Computed values

With WC, we obtain for LaHg3Al in I4mm a V/N of 24 A^3/atom.
Calculations on Ti3Mg2 in R-3m (-0.8% biaxial strain in the (0001) plane) with r2SCAN meta-GGA yield a lowest q = 0 optical phonon frequency ν_opt (minus sign if imaginary) of 166.6 cm-1.